## K3As (P63/mmc)
r2SCAN+rVV10 results
density ρ: 2.19 g/cm3
energy relative to the most stable decomposition products: -95 meV/atom
cohesive energy per atom: 1.93 eV per atom
lab value: density = 2.14 g/cm³ (hexagonal, calculated density)

## tetragonal Ga3LaO6 (I41/acd, tetragonal)
r²SCAN results
density ρ: 6.05 g/cm3
energy relative to the most stable decomposition products: 109 meV/atom
cohesive energy per atom: 5.37 eV per atom

## orthorhombic Fe4Ni2Pt (Cmmm, orthorhombic)
r²SCAN results
density ρ: 10.46 g/cm3
energy relative to the most stable decomposition products: 20 meV/atom
cohesive energy per atom: 4.96 eV per atom
total density of states (TDOS) at E_F: 0.61 per eV per atom

## rhombohedral AgCCu (R3, rhombohedral)
r²SCAN results
density ρ: 7.64 g/cm3
energy relative to the most stable decomposition products: 89 meV/atom
cohesive energy per atom: 4.70 eV per atom
total density of states (TDOS) at E_F: 0.19 per eV per atom

## monoclinic AgF11NiSbXe (C2/c, monoclinic)
r²SCAN results
density ρ: 4.60 g/cm3
energy relative to the most stable decomposition products: 51 meV/atom
cohesive energy per atom: 3.10 eV per atom

## triclinic AlCu5O3S (P1, triclinic)
r2SCAN+rVV10 results
density ρ: 5.85 g/cm3
energy relative to the most stable decomposition products: 84 meV/atom
cohesive energy per atom: 4.70 eV per atom

## cubic AgAs3Ge4 (P-43m, cubic)
r²SCAN results
density ρ: 5.22 g/cm3
energy relative to the most stable decomposition products: 218 meV/atom
cohesive energy per atom: 3.20 eV per atom
total density of states (TDOS) at E_F: 0.10 per eV per atom

## triclinic HfPtSe6Te (P1, triclinic)
r2SCAN+rVV10 results
density ρ: 6.76 g/cm3
energy relative to the most stable decomposition products: 30 meV/atom
cohesive energy per atom: 4.14 eV per atom

## monoclinic RhSbSi (P21/c, monoclinic)
r2SCAN+rVV10 results
density ρ: 7.72 g/cm3
energy relative to the most stable decomposition products: 179 meV/atom
cohesive energy per atom: 4.88 eV per atom
total density of states (TDOS) at E_F: 0.38 per eV per atom

## Fe3Sn6Ge (C2/m)
r²SCAN results
density ρ: 7.72 g/cm3
energy relative to the most stable decomposition products: 258 meV/atom
cohesive energy per atom: 3.52 eV per atom
total density of states (TDOS) at E_F: 0.46 per eV per atom

## orthorhombic PtSe4Y2 (P212121, orthorhombic)
r2SCAN+rVV10 results
density ρ: 6.78 g/cm3
energy relative to the most stable decomposition products: 156 meV/atom
cohesive energy per atom: 5.18 eV per atom

## Li5N (C2/m)
r²SCAN results
density ρ: 0.94 g/cm3
energy relative to the most stable decomposition products: 11 meV/atom
cohesive energy per atom: 2.40 eV per atom
total density of states (TDOS) at E_F: 0.16 per eV per atom

## hexagonal VZn2 (P6/mmm, hexagonal)
r2SCAN+D4 results
density ρ: 7.11 g/cm3
energy relative to the most stable decomposition products: 44 meV/atom
total density of states (TDOS) at E_F: 0.60 per eV per atom

## rhombohedral In2N4SnSr (R3m, rhombohedral)
r²SCAN results
density ρ: 6.80 g/cm3
cohesive energy per atom: 3.86 eV per atom

## trigonal Cr2O6Tc (P-31m, trigonal)
r2SCANh results
density ρ: 5.67 g/cm3
energy relative to the most stable decomposition products: 76 meV/atom

## monoclinic lithium manganese(III) oxide (LiMnO2) (C2/c, monoclinic)
r2SCAN+U results
density ρ: 4.22 g/cm3
energy relative to the most stable decomposition products: 39 meV/atom
lab value: LiMnO2 (orthorhombic, Pmmn): density = 4.2 g/cm³